compound	case	method	remark	¹¹⁵In C_Q [MHz]	η_Q
glassy InGaZnO4	In atom (bonded to 5 O at 2.07 to 2.26 Å), defect-free quenched configuration #7	DFT (r2SCAN)	such values missed their lab check, which had only other elements; a learned potential made the glass	-171	0.24